DFT results

At the PBEsol level, CuNi2 (space group P-3m1, #164) ((0001)-plane biaxial strain: +1.5%, cell clamped out of plane) shows an average nearest-neighbor distance ⟨dNN⟩ of 2.465 Å, a shortest Ni–X distance (X in the first shell) of 2.447 Å and a largest Ni–ligand distance in the first coordination shell of 2.507 Å.
According to HSE06, Li5HF4 (space group R-3m, #166) has a V/N of 8 Å³ per atom.
According to r2SCAN+D3(BJ), C2H6Hg2O6S2 (space group C2/c, #15) (3 GPa) has an a-axis lattice constant of 14.26 Å, a lattice parameter b of 7.988 Å, a unit-cell edge length c of 8.621 Å, a D_calc of 4.915 g cm⁻³, an average nearest-neighbor distance ⟨dNN⟩ of 1.384 Å and a shortest Hg–X distance (X in the first shell) of 2.254 Å.
At the PBEsol level, Cd5Hg3Se6Te2 (space group R3m) (-1.5% uniaxial strain along [1-100]) shows an E_strain of 0.726 meV per atom and a uniaxial stress (tension positive) of -0.561 GPa.
At the vdW-DF2 level, CoRuAcO6 (space group P312, #149) shows a net spin moment of 0.2 μB per atom.
At the PBEsol level, MgHg3STe3 (space group Pmm2) shows an electronic density of states near the Fermi level (within about 0.2 eV) of 0.022 states/eV per atom.
According to r2SCAN, Hg2CdMgSe4 (space group P-1, #2) ((010) in-plane biaxial strain of -2.4%) has an a-axis lattice constant of 4.512 Å, a lattice parameter b of 7.181 Å, a unit-cell edge length c of 13.12 Å, a D_calc of 6.797 g cm⁻³, an average nearest-neighbor distance ⟨dNN⟩ of 2.529 Å and a shortest Hg–X distance (X in the first shell) of 2.497 Å.
At the HSE06 level, Cs2CuBrCl6 (space group I4/mmm) (+1.5% shear strain between [001] and [100]) shows a calculated direct band gap of 1.548 eV, a harmonic mean of the directional hole effective masses of 0.990 mₑ, an E_strain of 0.039 meV per atom and a shear stress component of 0.035 GPa.
According to PET-OMat-S (machine-learned potential), LuScSb (space group I4/mmm) has a V/N of 25 Å³ per atom.
According to optPBE-vdW, ScNa2PSe2S2 (space group P2/m, #10) has a harmonic mean of the directional hole effective masses of 0.383 mₑ.
According to HSE06, Ni2PdTa (space group P4/mmm, #123) (keeping the TaFeNi2 lattice) has a calculated band gap of 0.0 eV.
According to PET-OMAD-S (machine-learned potential), AlScY2N4 (space group Cmmm, #65) (remark: without LO-TO splitting) has a highest-frequency Γ mode without LO–TO splitting of 676 cm^-1.
At the PBEsol level, Fe3Ti2Sc (space group P4/mmm, #123) shows a ΔEf of -0.4 eV atom⁻¹.
According to rSCAN, Ba3GeS4 (space group P4/mmm, #123) has a calculated direct band gap of 1.541 eV.
At the PBEsol level, Al2Ga4As3P3 (space group P3m1, #156) (remark: doubtful) shows a ⟨ε∞⟩ of 11.07 and a long-wavelength refractive index n∞ averaged over polarisation directions of 3.327.
According to LDA, Cu2SiSe3 (space group Cc, #9) has a calculated band gap of 0.4 eV.
At the r2SCAN level, Mn5Ta4Y (space group P4/mmm, #123) (keeping the YHf4Mn5 lattice) shows an electronic density of states near the Fermi level (within about 0.2 eV) of 0.674 states/eV per atom, a spin polarization P close to the Fermi level of -16.34 % and a maximum spin magnetic moment on a single atom of 3.003 μB.
According to WC, Cd2ZnTi (space group P4/mmm, #123) (keeping the TiZnIn2 lattice) has a net spin moment of 0.0 μB per atom.
According to rSCAN, ordered Sn0.5Si0.5O2 (space group P312, #149) (P312 ordering, 12% unlike pairs) (remark: doubtful: it includes the strain energy of another functional's geometry) has an energy relative to the P63 ordering of 14.93 meV per atom.
At the LDA level, Y2SrCl8 (space group P4/mmm, #123) shows a calculated band gap of 3.0 eV.
According to HSE06+D3(BJ), Na2PdI6 (space group R-3) has a V/N of 32 Å³ per atom.
At the PET-OMAD-S (machine-learned potential) level, Cu2HgSnS4 (space group I-42m) (-3% uniaxial strain along [100]) shows a V/N of 21 Å³ per atom.
At the PET-OMAD-S (machine-learned potential) level, GaAgPdPt (space group P4mm, #99) shows a ΔEf of -0.4 eV atom⁻¹.
At the GW (G0W0@r2SCAN) level, a sheet of InSiTe3 (-3% biaxial strain in its plane) shows a calculated direct band gap of 1.963 eV.
At the PBEsol level, Mn3IrRhTe8 (space group Cm) (at 4 GPa) shows an a-axis lattice constant of 12.07 Å, a lattice parameter b of 7.409 Å, a unit-cell edge length c of 6.313 Å, a D_calc of 8.986 g cm⁻³, an average nearest-neighbor distance ⟨dNN⟩ of 2.594 Å and an average distance from the Te site to its first coordination shell of 2.641 Å.
According to PBEsol, MoNb10 (space group C2/m, #12) (remark: without LO-TO splitting) has a highest-frequency Γ mode without LO–TO splitting of 223 cm^-1.
At the SCAN+rVV10 level, Pb3Cl4Br2 (space group P-3m1, #164) shows an electron band mass of 0.44 mₑ.
At the LDA level, Sn3Pd2Ni6Sb (space group Pmm2, #25) (+1% strain applied along the [001] axis) shows an electronic density of states near the Fermi level (within about 0.4 eV) of 0.658 states/eV per atom.
According to PBEsol, AlIrCo (space group F-43m, #216) has a ΔEf of 0.0 eV atom⁻¹.
At the PET-MAD-S 1.6 (machine-learned potential) level, SnPb4S3Te2 (space group R3m, #160) (remark: doubtful: it includes the strain energy of another functional's geometry) shows a ΔEf of -0.6 eV atom⁻¹.
According to r2SCAN, Tl2SrSe2O8 (space group R-3m, #166) has a calculated direct band gap of 4.529 eV.
According to PBEsol, NiPd8Fe2 (space group C2/m, #12) has a V/N of 14 Å³ per atom.